r²SCAN on HSE06 geometries predicts that F on O's site next to Zn on Al's site in alpha-Al2O3 (space group R-3c) (charge +1, spin 1/2, about C1 symmetry, nucleus: O with 3 Al at 1.91 to 2.00 Å, with the most spin) has an e²qQ/h for ¹⁷O of -8.74 MHz and a local spin population from Voronoi analysis of 0.556 electrons.
r²SCAN on HSE06 geometries predicts that the (Ta_{Hf}–Sc_{Hf}) defect complex in ferroelectric orthorhombic hafnium dioxide (charge +1, spin 1/2, about C1 symmetry, nucleus: O with 3 Hf at 2.01 to 2.23 Å, 2.57 Å from the atom with the most spin) (remark: the electron may be partly the host's own) has an e²qQ/h for ¹⁷O of 1.95 MHz and a local spin population from Voronoi analysis of 0.106 electrons.
r²SCAN on HSE06 geometries gives the (Nb_{Zr}–F_{O}) defect complex in monoclinic zirconium oxide (space group P2_1/c, no. 14) (charge 0, spin 1, on the O site with 3 Zr at a mean 2.09 Å, about C1 symmetry, nucleus: O with 3 Zr at 2.13 to 2.25 Å and 1 Nb at 2.20 Å, 2.2 Å from the atom with the most spin) an e²qQ/h for ¹⁷O of -0.94 MHz and a local spin population from Voronoi analysis of 0.062 electrons.